second transition structure in the reaction where the HF₂⁻ anion cleaves the Si–N bond of Si(NHSiH₃)(NH₂)₂–NHSiH₃ (a molecular model of silicon nitride) in water, 3 further explicit waters, etchant at 1 mol/L, associative path; at this point: 2 H transfers / B3LYP-D4/C-PCM / Si-N distance (bond to the leaving group): 1.852 Å / magnitude of the imaginary frequency: 893 cm-1
wurtzite aluminium nitride, N antisite on the Al site, charge 0, atom: N with 3 N at 1.54 to 1.57 Å, part of the defect / DFT (r2SCAN) / Bader charge of N (ground state): -0.21 e / change in the Bader charge of N (from the perfect crystal): 2.19 e
gas-phase dissociation HfCl2(OMe)⁻ → HfCl(OMe) + Cl⁻ / ωB97M-V//ωB97X-D3(BJ) (remark: not checked against measurements; the spin-orbit correction may lower a closed shell slightly too much) / dissociation energy at 0 K: 2.38 eV
Ru(0001), with a full layer of H in fcc hollows versus amorphous HfO2 with 6.7 OH per nm², initial uptake of MoO2Cl2 after the inhibitor (dimethylamino)trimethylsilane (100 Pa; a layer with a one-molecule gap in each cell wherever it stays), precursor partial pressure 10 Pa / transition-state theory on optB88-vdW//r2SCAN+rVV10 (no better than guessing on published processes) (remark: r2SCAN+rVV10 missed its lab check on sticking probabilities; first steps on ideal surfaces, not a film's selectivity; one patch of a glass that a learned potential made; the limits are for a further step that takes 1 s or no time; this approach missed its lab check on selectivity) / lower limit of log10 of the uptake rate on H-covered Ru over that on HfO2 (250 °C): -16.8 / upper limit of log10 of the uptake rate on H-covered Ru over that on HfO2 (250 °C): -10.6
bare Pt(111), reaction [C4H9S]* + Ru(tmm)(CO)3 → [C4H9S]Ru(tmm)(CO)2* + CO (Ru(tmm)(CO)3 = tricarbonyl(trimethylenemethane)ruthenium) at a full inhibitor layer of butanethiol (bound by BuSH → C4H9S* + ½ H2; 5.4 per nm²), less one molecule per cell,, 1.67 nm² cell, gas at 10 Pa / transition-state theory on rev-vdW-DF2//r2SCAN+rVV10 (remark: not checked against measurements; from a constrained structure, not a true saddle; the true top may be higher; with estimated vibrations) / log10 of the net rate per site in s⁻¹, ignoring competing reactions (150 °C): -28.0 / log10 of the net rate per site in s⁻¹, ignoring competing reactions (250 °C): -23.1 / log10 of the net rate per site in s⁻¹, ignoring competing reactions (350 °C): -19.6
rutile-type TiO₂ with 2 substitutional Y on the Ti sublattice and 1 vacancy on the O sublattice per 8-formula-unit cell, single-domain (001) film held at 0% biaxial strain, 0 K, fixed cell, most favorable configuration found, Imm2 (No. 44), ideal rutile coordinate system with a ≤ b / DFT-PBEsol (remark: the same calculation in r2SCAN+rVV10 missed its lab check; undoped rutile TiO2 comes out much too soft) / lowest principal static permittivity: 14.1 / middle principal static permittivity: 45.3 / highest principal static permittivity: 46.4
threefold-coordinated Si atom bonded to two Si and one O, close to the HfO₂/Si(001) interface, 0.4 Å into the Si from interface 1, the upper (001) face of Si against HfO2, total charge 0, reaction: Si-H → bare Si + H on a nearby anion / RPBE + transition-state theory with a kT/h prefactor (remark: one path at one site in one model; the same calculation in HSE06 missed its lab check) / log10 of the zero-point-corrected forward rate per second (at 125 °C): -5.9 / log10 of the zero-point-corrected forward rate per second (at 400 °C): 2.0
the gas-phase reaction In(nBu)Cl2 → InHCl2 + C4H8, C4H8: 1-butene / ωB97M-V//PBE0-D3(BJ) (remark: not checked against measurements) / activation enthalpy at 298 K (one step): 185.5 kJ/mol / Gibbs energy of activation at 298 K and 1 bar (one step): 190 kJ/mol / Gibbs energy of activation at 500 K and 1 bar (one step): 191 kJ/mol / Gibbs energy of activation at 700 K and 1 bar (one step): 193 kJ/mol